Relaxed structures from a DFT study of these cases, among others:
- the reaction N(surface) + 3 HF(g) → 3 F(surface) + NH3(g) on initially bare AlN(10-10), after replacing 1.1 N per nm² by 3 F each
- the reaction N(surface) + 3/2 F2(g) → 3 F(surface) + 1/2 N2(g) on initially bare AlN(10-10), after replacing 1.1 N per nm² by 3 F each
- the removal of one surface atom as AlF3(g) on initially bare AlN(10-10), after replacing 1.1 N per nm² by 3 F each
- the reaction N(surface) + 3 HF(g) → 3 F(surface) + NH3(g) on initially bare AlN(10-10), after replacing 2.2 N per nm² by 3 F each
- the reaction N(surface) + 3/2 F2(g) → 3 F(surface) + 1/2 N2(g) on initially bare AlN(10-10), after replacing 2.2 N per nm² by 3 F each
- the removal of one surface atom as AlF3(g) on initially bare AlN(10-10), after replacing 2.2 N per nm² by 3 F each
- the reaction N(surface) + 3 HF(g) → 3 F(surface) + NH3(g) on initially bare AlN(10-10), after replacing 3.2 N per nm² by 3 F each
- the reaction N(surface) + 3/2 F2(g) → 3 F(surface) + 1/2 N2(g) on initially bare AlN(10-10), after replacing 3.2 N per nm² by 3 F each

They can include metastable forms and reference structures, such as a clean host or a free molecule. Learned potentials proposed many of the starting structures, and made any amorphous part.

The surface at one coverage (Al48F3N47), relaxed in r2SCAN+rVV10 with the first 48 atoms held:
98
Lattice="10.556 0 0 -4.6852 8.7729 0 0 0 28" pbc="T T F"
N 8.3 0.931 2.001
N 0.482 2.393 2
N 3.22 3.856 2
N 5.958 5.318 2
N -1.861 6.78 2
N 0.877 8.242 2
Al 1.306 0.851 2.201
Al 4.044 2.313 2.201
Al 6.782 3.775 2.202
Al -1.037 5.237 2.201
Al 1.701 6.699 2.201
Al 4.439 8.161 2.201
Al 6.656 0.716 2.763
N 3.024 0.928 2.84
Al -1.162 2.178 2.763
N 5.762 2.39 2.84
Al 1.576 3.64 2.763
N -2.057 3.853 2.84
Al 4.313 5.102 2.763
N 0.681 5.315 2.84
Al -3.505 6.564 2.763
N 3.419 6.777 2.84
Al -0.767 8.026 2.763
N -4.399 8.239 2.84
N 6.92 0.221 4.64
N -0.898 1.683 4.64
N 1.84 3.146 4.64
N 4.577 4.608 4.64
N -3.241 6.07 4.64
N -0.503 7.532 4.64
Al -0.009 0.019 4.68
Al 2.728 1.482 4.68
Al 5.466 2.944 4.681
Al -2.352 4.406 4.681
Al 0.386 5.868 4.68
Al 3.124 7.33 4.68
Al 5.277 0.003 5.512
N 1.644 0.218 5.535
Al 8.015 1.465 5.512
N 4.381 1.68 5.535
Al 0.197 2.927 5.512
N 7.119 3.143 5.536
Al 2.934 4.389 5.512
N -0.699 4.605 5.535
Al 5.673 5.851 5.512
N 2.039 6.067 5.535
Al -2.146 7.314 5.512
N 4.777 7.529 5.535
Al 1.37 0.733 7.344
N 8.274 0.957 7.334
Al 4.101 2.205 7.33
N 0.474 2.408 7.331
Al 6.844 3.656 7.345
N 3.212 3.871 7.312
Al -0.994 5.123 7.331
N 5.95 5.332 7.332
Al 1.758 6.592 7.329
N -1.867 6.816 7.334
Al 4.51 8.063 7.33
N 0.865 8.265 7.323
Al 6.618 0.731 8.232
N 3.023 0.971 8.235
Al 9.372 2.21 8.197
N 5.726 2.415 8.236
Al 1.57 3.677 8.188
N 8.479 3.877 8.223
Al 4.285 5.127 8.188
N 0.664 5.323 8.161
Al -3.519 6.6 8.197
N 3.422 6.795 8.161
Al -0.759 8.067 8.232
N -4.408 8.27 8.223
N 6.95 0.173 10.02
Al 2.656 1.499 10.02
N 9.655 1.655 10.05
Al 5.491 3.013 10.02
N 1.857 3.201 10.027
N 4.521 4.624 10.028
Al 0.332 5.752 9.969
N -3.216 6.057 10.05
Al 3.25 7.31 9.969
N -0.48 7.48 10.02
Al 8.209 4.364 10.108
Al -4.662 8.764 10.107
Al 7.917 1.559 10.69
F 4.3 1.833 10.674
Al 0.149 3.023 10.69
Al 5.62 5.945 10.69
Al -2.169 7.447 10.69
N 1.941 6.251 10.772
N 4.818 7.5 10.85
N 1.688 0.234 10.851
N 7.082 3.114 10.851
N -0.698 4.554 10.85
Al 2.822 4.6 10.956
Al 1.03 7.956 11.039
F 3.114 4.054 12.501
F 0.711 8.554 12.548

The surface at one coverage (Al48F6N46), relaxed in r2SCAN+rVV10 with the first 48 atoms held:
100
Lattice="10.556 0 0 -4.6852 8.7729 0 0 0 28" pbc="T T F"
N 8.3 0.931 2.001
N 0.482 2.393 2
N 3.22 3.856 2
N 5.958 5.318 2
N -1.861 6.78 2
N 0.877 8.242 2
Al 1.306 0.851 2.201
Al 4.044 2.313 2.201
Al 6.782 3.775 2.202
Al -1.037 5.237 2.201
Al 1.701 6.699 2.201
Al 4.439 8.161 2.201
Al 6.656 0.716 2.763
N 3.024 0.928 2.84
Al -1.162 2.178 2.763
N 5.762 2.39 2.84
Al 1.576 3.64 2.763
N -2.057 3.853 2.84
Al 4.313 5.102 2.763
N 0.681 5.315 2.84
Al -3.505 6.564 2.763
N 3.419 6.777 2.84
Al -0.767 8.026 2.763
N -4.399 8.239 2.84
N 6.92 0.221 4.64
N -0.898 1.683 4.64
N 1.84 3.146 4.64
N 4.577 4.608 4.64
N -3.241 6.07 4.64
N -0.503 7.532 4.64
Al -0.009 0.019 4.68
Al 2.728 1.482 4.68
Al 5.466 2.944 4.681
Al -2.352 4.406 4.681
Al 0.386 5.868 4.68
Al 3.124 7.33 4.68
Al 5.277 0.003 5.512
N 1.644 0.218 5.535
Al 8.015 1.465 5.512
N 4.381 1.68 5.535
Al 0.197 2.927 5.512
N 7.119 3.143 5.536
Al 2.934 4.389 5.512
N -0.699 4.605 5.535
Al 5.673 5.851 5.512
N 2.039 6.067 5.535
Al -2.146 7.314 5.512
N 4.777 7.529 5.535
Al 1.37 0.731 7.341
N 8.275 0.952 7.324
Al 4.082 2.207 7.315
N 0.476 2.405 7.328
Al 6.838 3.666 7.328
N 3.217 3.888 7.324
Al -0.986 5.142 7.321
N 5.943 5.335 7.333
Al 1.76 6.592 7.328
N -1.883 6.822 7.341
Al 4.506 8.07 7.315
N 0.87 8.264 7.333
Al 6.634 0.735 8.248
N 3.016 0.971 8.238
Al 9.367 2.204 8.199
N 5.725 2.397 8.184
Al 1.569 3.677 8.199
N -2.067 3.872 8.172
Al 4.309 5.131 8.248
N 0.67 5.334 8.172
Al 7.019 6.581 8.247
N 3.434 6.811 8.184
Al -0.763 8.063 8.247
N 6.125 8.27 8.238
Al 5.421 2.938 9.919
Al 3.153 7.364 9.919
Al 0.036 0.105 10.027
Al 2.632 1.491 10.028
N 9.603 1.699 10.031
N 1.857 3.2 10.031
Al -2.259 4.386 9.988
Al 0.351 5.78 9.988
N -3.211 6.04 10.041
N -0.495 7.491 10.041
N 6.946 0.256 10.062
N 4.534 4.605 10.062
F 4.295 1.773 10.659
Al 0.149 3.016 10.718
Al -2.202 7.418 10.723
F 4.748 7.653 10.659
N 1.643 0.219 10.839
N 6.971 3.325 10.797
N -0.676 4.562 10.833
N 1.97 6.291 10.797
Al 7.885 1.655 10.98
Al 2.849 4.603 10.98
Al 6.075 5.093 11.078
Al 0.999 8.02 11.078
F 8.313 1.179 12.508
F 3.008 3.982 12.508
F 5.875 5.778 12.56
F 0.544 8.567 12.561

The surface at one coverage (Al48F9N45), relaxed in r2SCAN+rVV10 with the first 48 atoms held:
102
Lattice="10.556 0 0 -4.6852 8.7729 0 0 0 28" pbc="T T F"
N 8.3 0.931 2.001
N 0.482 2.393 2
N 3.22 3.856 2
N 5.958 5.318 2
N -1.861 6.78 2
N 0.877 8.242 2
Al 1.306 0.851 2.201
Al 4.044 2.313 2.201
Al 6.782 3.775 2.202
Al -1.037 5.237 2.201
Al 1.701 6.699 2.201
Al 4.439 8.161 2.201
Al 6.656 0.716 2.763
N 3.024 0.928 2.84
Al -1.162 2.178 2.763
N 5.762 2.39 2.84
Al 1.576 3.64 2.763
N -2.057 3.853 2.84
Al 4.313 5.102 2.763
N 0.681 5.315 2.84
Al -3.505 6.564 2.763
N 3.419 6.777 2.84
Al -0.767 8.026 2.763
N -4.399 8.239 2.84
N 6.92 0.221 4.64
N -0.898 1.683 4.64
N 1.84 3.146 4.64
N 4.577 4.608 4.64
N -3.241 6.07 4.64
N -0.503 7.532 4.64
Al -0.009 0.019 4.68
Al 2.728 1.482 4.68
Al 5.466 2.944 4.681
Al -2.352 4.406 4.681
Al 0.386 5.868 4.68
Al 3.124 7.33 4.68
Al 5.277 0.003 5.512
N 1.644 0.218 5.535
Al 8.015 1.465 5.512
N 4.381 1.68 5.535
Al 0.197 2.927 5.512
N 7.119 3.143 5.536
Al 2.934 4.389 5.512
N -0.699 4.605 5.535
Al 5.673 5.851 5.512
N 2.039 6.067 5.535
Al -2.146 7.314 5.512
N 4.777 7.529 5.535
Al 1.364 0.742 7.324
N 8.28 0.968 7.333
Al 4.091 2.223 7.307
N 0.473 2.411 7.332
Al 6.84 3.666 7.325
N 3.2 3.892 7.333
Al -0.989 5.147 7.307
N 5.948 5.335 7.333
Al 1.759 6.59 7.324
N -1.88 6.816 7.333
Al 4.487 8.071 7.307
N 0.868 8.259 7.332
N 3.026 0.963 8.193
N 5.731 2.408 8.193
N -2.054 3.887 8.193
N 0.651 5.332 8.193
N 3.421 6.811 8.192
N 6.126 8.256 8.192
Al 6.634 0.736 8.253
Al -1.168 2.207 8.252
Al 1.554 3.661 8.252
Al 4.308 5.132 8.253
Al 7.03 6.585 8.253
Al -0.773 8.056 8.252
Al -0.023 0.047 9.935
Al 2.713 1.508 9.935
Al 5.452 2.971 9.935
Al -2.367 4.433 9.935
Al 0.372 5.895 9.935
Al 3.108 7.357 9.935
N 6.937 0.258 10.056
N 9.618 1.689 10.056
N 1.857 3.182 10.056
N 4.537 4.614 10.056
N -3.224 6.106 10.056
N -0.543 7.538 10.056
F 4.336 1.765 10.627
F -0.744 4.69 10.627
F 4.731 7.614 10.627
N 1.531 0.429 10.823
N 7.007 3.353 10.823
N 1.926 6.277 10.823
Al 7.92 1.643 11.005
Al 2.84 4.567 11.005
Al -2.241 7.491 11.005
Al 0.561 2.245 11.111
Al 6.036 5.17 11.111
Al 0.956 8.094 11.111
F 8.248 1.027 12.498
F 3.168 3.952 12.498
F -1.912 6.876 12.498
F 0.198 2.923 12.553
F 5.674 5.847 12.553
F 0.594 8.771 12.553

The surface at one coverage (Al48F12N44), relaxed in r2SCAN+rVV10 with the first 48 atoms held:
104
Lattice="10.556 0 0 -4.6852 8.7729 0 0 0 28" pbc="T T F"
N 8.3 0.931 2.001
N 0.482 2.393 2
N 3.22 3.856 2
N 5.958 5.318 2
N -1.861 6.78 2
N 0.877 8.242 2
Al 1.306 0.851 2.201
Al 4.044 2.313 2.201
Al 6.782 3.775 2.202
Al -1.037 5.237 2.201
Al 1.701 6.699 2.201
Al 4.439 8.161 2.201
Al 6.656 0.716 2.763
N 3.024 0.928 2.84
Al -1.162 2.178 2.763
N 5.762 2.39 2.84
Al 1.576 3.64 2.763
N -2.057 3.853 2.84
Al 4.313 5.102 2.763
N 0.681 5.315 2.84
Al -3.505 6.564 2.763
N 3.419 6.777 2.84
Al -0.767 8.026 2.763
N -4.399 8.239 2.84
N 6.92 0.221 4.64
N -0.898 1.683 4.64
N 1.84 3.146 4.64
N 4.577 4.608 4.64
N -3.241 6.07 4.64
N -0.503 7.532 4.64
Al -0.009 0.019 4.68
Al 2.728 1.482 4.68
Al 5.466 2.944 4.681
Al -2.352 4.406 4.681
Al 0.386 5.868 4.68
Al 3.124 7.33 4.68
Al 5.277 0.003 5.512
N 1.644 0.218 5.535
Al 8.015 1.465 5.512
N 4.381 1.68 5.535
Al 0.197 2.927 5.512
N 7.119 3.143 5.536
Al 2.934 4.389 5.512
N -0.699 4.605 5.535
Al 5.673 5.851 5.512
N 2.039 6.067 5.535
Al -2.146 7.314 5.512
N 4.777 7.529 5.535
Al 1.344 0.755 7.337
N 8.304 0.957 7.298
Al 4.103 2.225 7.33
N 0.48 2.43 7.339
Al 6.831 3.662 7.328
N 3.198 3.882 7.337
Al -0.973 5.106 7.329
N 5.934 5.341 7.33
Al 1.773 6.596 7.328
N -1.873 6.795 7.325
Al 4.482 8.052 7.341
N 0.87 8.264 7.312
Al 7.011 6.61 8.131
Al -0.774 8.072 8.115
Al 6.655 0.746 8.24
N 3.015 0.927 8.228
Al 9.382 2.191 8.237
N 5.744 2.41 8.187
N 8.476 3.874 8.197
N 0.669 5.367 8.214
N 3.392 6.799 8.227
Al 1.565 3.686 8.268
Al 4.289 5.127 8.287
N -4.402 8.259 8.25
F -3.149 5.964 9.77
F -0.502 7.409 9.765
N 6.993 0.301 9.958
Al 2.724 1.48 9.975
N -0.871 1.678 10.039
Al 5.528 2.89 9.989
Al -2.265 4.347 10.013
N 4.586 4.541 10.025
Al 0.301 5.8 9.991
Al 3.141 7.492 9.989
N 1.814 3.139 10.069
Al 5.755 8.738 10.068
F 1.607 0.241 10.631
F 1.85 6.34 10.631
N 7.149 3.184 10.838
N -0.698 4.621 10.817
Al 7.995 1.484 10.857
N 4.195 1.975 10.933
N 4.756 7.475 10.862
Al 0.14 3.002 10.973
Al 3.244 3.724 11.143
Al 4.998 5.786 11.342
F 3.524 5.188 12.214
F 6.16 5.088 12.438
F 0.432 2.308 12.459
F 7.92 1.62 12.62
Al 4.224 1.711 12.723
Al 7.115 3.375 12.687
F 3.01 2.955 12.917
F 5.621 2.615 13.325
F 4.062 0.286 13.495
F 8.07 3.995 13.857

The surface at one coverage (Al48F12N44), relaxed in r2SCAN+rVV10 with the first 48 atoms held:
104
Lattice="10.556 0 0 -4.6852 8.7729 0 0 0 28" pbc="T T F"
N 8.3 0.931 2.001
N 0.482 2.393 2
N 3.22 3.856 2
N 5.958 5.318 2
N -1.861 6.78 2
N 0.877 8.242 2
Al 1.306 0.851 2.201
Al 4.044 2.313 2.201
Al 6.782 3.775 2.202
Al -1.037 5.237 2.201
Al 1.701 6.699 2.201
Al 4.439 8.161 2.201
Al 6.656 0.716 2.763
N 3.024 0.928 2.84
Al -1.162 2.178 2.763
N 5.762 2.39 2.84
Al 1.576 3.64 2.763
N -2.057 3.853 2.84
Al 4.313 5.102 2.763
N 0.681 5.315 2.84
Al -3.505 6.564 2.763
N 3.419 6.777 2.84
Al -0.767 8.026 2.763
N -4.399 8.239 2.84
N 6.92 0.221 4.64
N -0.898 1.683 4.64
N 1.84 3.146 4.64
N 4.577 4.608 4.64
N -3.241 6.07 4.64
N -0.503 7.532 4.64
Al -0.009 0.019 4.68
Al 2.728 1.482 4.68
Al 5.466 2.944 4.681
Al -2.352 4.406 4.681
Al 0.386 5.868 4.68
Al 3.124 7.33 4.68
Al 5.277 0.003 5.512
N 1.644 0.218 5.535
Al 8.015 1.465 5.512
N 4.381 1.68 5.535
Al 0.197 2.927 5.512
N 7.119 3.143 5.536
Al 2.934 4.389 5.512
N -0.699 4.605 5.535
Al 5.673 5.851 5.512
N 2.039 6.067 5.535
Al -2.146 7.314 5.512
N 4.777 7.529 5.535
Al 1.362 0.747 7.346
N 8.301 0.944 7.33
Al 4.083 2.205 7.302
N 0.473 2.406 7.342
Al 6.863 3.692 7.305
N 3.206 3.867 7.327
N 5.946 5.349 7.304
N -1.879 6.813 7.337
Al 4.507 8.049 7.328
N 0.859 8.264 7.322
Al -0.949 5.134 7.383
Al 1.721 6.559 7.353
N 5.769 2.384 8.1
Al 6.653 0.712 8.189
Al -1.174 2.206 8.225
Al 1.519 3.739 8.214
Al 4.296 5.14 8.172
N 0.671 5.337 8.155
N 3.402 6.812 8.239
Al -0.784 8.051 8.159
N -4.411 8.268 8.247
N 3.018 0.958 8.264
N 8.475 3.862 8.268
Al -3.503 6.575 8.268
Al 5.479 2.928 9.798
F -0.433 7.871 9.917
N 6.908 0.184 10.029
Al 2.818 1.58 10.036
N 4.561 4.598 9.96
N 7.25 6.016 9.988
Al 3.168 7.348 10.006
Al 5.837 8.75 10.016
N 9.646 1.663 10.06
N 1.814 3.179 10.063
Al 8.05 4.413 10.054
F 1.594 0.417 10.683
F -0.894 4.343 10.849
Al 5.696 5.863 10.841
Al 7.948 1.518 10.88
N 4.46 1.8 10.894
Al 0.178 2.92 10.925
N 6.965 3.084 10.92
Al 2.984 4.337 10.874
F 2.348 5.996 10.895
N 4.787 7.513 10.946
Al 5.283 0.139 10.978
Al 5.402 3.167 12.272
F 3.612 3.85 12.426
F 5.769 4.993 12.4
F 0.755 8.069 12.376
F 8.305 0.802 12.467
F 0.404 2.67 12.535
Al 4.525 8.044 12.74
F 5.997 8.458 13.34
F 3.535 6.953 13.466
F 5.789 2.386 13.652

The surface at one coverage (Al48F18N42), relaxed in r2SCAN+rVV10 with the first 48 atoms held:
108
Lattice="10.556 0 0 -4.6852 8.7729 0 0 0 28" pbc="T T F"
N 8.3 0.931 2.001
N 0.482 2.393 2
N 3.22 3.856 2
N 5.958 5.318 2
N -1.861 6.78 2
N 0.877 8.242 2
Al 1.306 0.851 2.201
Al 4.044 2.313 2.201
Al 6.782 3.775 2.202
Al -1.037 5.237 2.201
Al 1.701 6.699 2.201
Al 4.439 8.161 2.201
Al 6.656 0.716 2.763
N 3.024 0.928 2.84
Al -1.162 2.178 2.763
N 5.762 2.39 2.84
Al 1.576 3.64 2.763
N -2.057 3.853 2.84
Al 4.313 5.102 2.763
N 0.681 5.315 2.84
Al -3.505 6.564 2.763
N 3.419 6.777 2.84
Al -0.767 8.026 2.763
N -4.399 8.239 2.84
N 6.92 0.221 4.64
N -0.898 1.683 4.64
N 1.84 3.146 4.64
N 4.577 4.608 4.64
N -3.241 6.07 4.64
N -0.503 7.532 4.64
Al -0.009 0.019 4.68
Al 2.728 1.482 4.68
Al 5.466 2.944 4.681
Al -2.352 4.406 4.681
Al 0.386 5.868 4.68
Al 3.124 7.33 4.68
Al 5.277 0.003 5.512
N 1.644 0.218 5.535
Al 8.015 1.465 5.512
N 4.381 1.68 5.535
Al 0.197 2.927 5.512
N 7.119 3.143 5.536
Al 2.934 4.389 5.512
N -0.699 4.605 5.535
Al 5.673 5.851 5.512
N 2.039 6.067 5.535
Al -2.146 7.314 5.512
N 4.777 7.529 5.535
Al 1.371 0.784 7.35
N 8.255 0.947 7.327
Al 4.11 2.213 7.327
N 0.445 2.42 7.294
Al 6.842 3.651 7.335
N 3.185 3.872 7.338
Al -0.956 5.12 7.334
N 5.95 5.345 7.322
N -1.89 6.788 7.29
N 0.881 8.231 7.312
Al 1.772 6.555 7.372
Al 4.51 8.086 7.364
Al 4.28 5.143 8.113
Al -3.539 6.654 8.135
Al -0.799 8.069 8.065
N 3.066 0.94 8.186
Al 9.364 2.206 8.201
N 5.749 2.401 8.238
N -2.074 3.89 8.188
Al 6.619 0.686 8.271
Al 1.526 3.613 8.325
N 0.657 5.334 8.276
N 3.459 6.799 8.273
N -4.393 8.312 8.286
F -0.591 7.313 9.624
F 4.656 4.512 9.73
F -3.164 5.942 9.725
Al 2.839 1.482 10.021
N 9.499 1.714 9.992
N 1.642 2.821 9.967
Al 5.427 2.887 10.031
Al -2.287 4.36 9.978
N 6.943 0.107 10.05
Al 0.127 0.221 10.147
Al 0.386 5.823 10.133
Al 3.252 7.267 10.123
F 2.192 5.807 10.345
F -2.754 8.706 10.382
F 4.971 7.578 10.587
Al 7.88 1.571 10.798
N 7.051 3.259 10.843
N -0.716 4.581 10.895
N 4.381 1.744 10.958
Al 0.189 2.803 11.044
F 0.531 7.039 11.582
F 0.394 0.993 11.772
Al 1.557 8.463 11.795
F 2.944 7.355 11.979
F 5.298 5.025 12.321
F 7.469 0.988 12.41
F -2.743 5.52 12.374
Al 6.678 4.094 12.504
Al 4.365 1.813 12.749
F 0.022 3.214 12.802
Al -1.102 4.661 12.753
F 5.194 0.259 13.107
F 5.681 2.815 13.361
F 8.149 3.541 13.421
F 3.014 1.958 13.658
F -0.451 5.694 13.852
